Simulation summary

Within HSE06, MoPd (Pmma) is found to have a cell volume per atom of 14.8 Å³/atom.
Within PBEsol, Ba2Pd2SiGe5 (Amm2) (+1.2% shear strain between [010] and [100]) is found to have a DOS near EF (about ±0.2 eV) of 0.352 states/eV per atom, an energy difference ΔE with respect to the unstrained lattice of 0.173 meV atom⁻¹ and a shear stress σs of 0.318 GPa.
Within HSE06, Ti3SbGa2N2 (P3m1) is found to have a formation energy per atom of -0.84 eV per atom.
SrAuBi (I41md) was studied in PET-OMat-S (machine-learned potential), where its lowest ω_opt(Γ) (< 0 if imaginary) equals 18.64 cm⁻¹.
MnPtNi2 (P4/mmm) was studied in HSE06, where its net spin moment equals 1.55 μB/atom.
Within AM05, CsRbLi2I4 (Imm2) (remark: doubtful: it includes the strain energy of another functional's geometry) is found to have an enthalpy of mixing ΔH_mix from the Immm end members CsLiI2 and RbLiI2 of 1.725 meV atom⁻¹.
Within r2SCAN+rVV10, NbN (niobium nitride) (Pm-3m) is found to have a DOS near EF (about ±0.2 eV) of 0.795 states/eV per atom.
PtIn6 (P4/mmm) was studied in HISS+SOC, where its calculated energy gap equals 0.00 eV.
CsKNaSb (P-3m1) (-3% strain applied along the [11-20] axis) was studied in r²SCAN, where its energy difference ΔE with respect to the unstrained lattice equals 3.051 meV atom⁻¹ and its longitudinal stress in uniaxial tension (+) or compression (−) equals -0.791 GPa.
Within r²SCAN, Sc3N (R-3c) is found to have a DOS near EF (about ±0.2 eV) of 1.170 states/eV per atom.
MgB2GeO6 (R-3) was studied in MN12-L, where its calculated energy gap equals 5.75 eV.
Ba4Sb3AsO14 (C2/m) was studied in r2SCAN+D3(BJ) (remark: doubtful: it includes the strain energy of another functional's geometry), where its enthalpy of mixing ΔH_mix from the Imma end members Ba2Sb2O7 and Ba2As2O7 equals -9.213 meV atom⁻¹.
Within PBEsol, CsRbS (P42/mmc) is found to have a formation energy per atom of -1.05 eV per atom.
HfMo3CN3 (Amm2) was studied in HSE06, where its calculated energy gap equals 0.00 eV.
Within LAK, PdIn (Pm-3m) is found to have a DOS near EF (about ±0.2 eV) of 0.326 states/eV per atom and an average vF of 10.86 10⁵ m/s.
Within r2SCAN+D3(BJ), InSCl (P3m1) is found to have a cell volume per atom of 27.7 Å³/atom.
Within HSE06, ZrSi2C3 (Imm2) ((100) in-plane biaxial strain of -3.6%) is found to have a maximum distance from Zr to its first-shell neighbors of 2.159 Å and a lattice strain perpendicular to the (100) planes of 1.873 %.
Ge (germanium) (Cmcm) was studied in r²SCAN, where its mass density equals 6.257 g/cm³, its average distance from each atom to its closest neighbor equals 2.741 Å, its lattice parameter along the a axis equals 2.955 Å, its unit cell dimension b equals 7.153 Å, its length of lattice vector c equals 3.648 Å and its mean Ge-site bond distance (CN = 8) equals 2.825 Å. Measurements on Ge (diamond type, Fd-3m) find a density of 5.35 g/cm³.
SrTe (P63/mmc) (at 3 GPa) was studied in LDA, where its lowest ω_opt(Γ) (< 0 if imaginary) equals 93.45 cm⁻¹.
Within r2SCAN+D3(BJ), K2NaInF6 (Fm-3m) is found to have a cell volume per atom of 15.2 Å³/atom.
CaLaAuCu (P3m1) was studied in r²SCAN, where its formation energy per atom equals -0.39 eV per atom.
HfCo2In (Fm-3m) was studied in PBEsol, where its cell volume per atom equals 14.6 Å³/atom.
ordered Hg0.5Cd0.5Te (P3m1) (same cell size and shape as PbCdTe2) was studied in rVV10 (remark: without LO-TO splitting), where its top zone-centre optical mode equals 134 cm⁻¹.
Within PBEsol, CsRbLi2Hg2Te4 (Cmm2) is found to have a mh* (harmonic average over directions) of 1.138 mₑ, a VRH shear modulus G of 6.96 GPa, a Hill Young's modulus EH of 18.17 GPa, a highest Γ-point phonon frequency of the simulation cell of 319.2 cm⁻¹, an enthalpy of mixing ΔH_mix from the Cmme end members CsLiHgTe2 and RbLiHgTe2 of 1.173 meV atom⁻¹ and a polycrystalline Poisson's ratio ν (Hill average) of 0.306.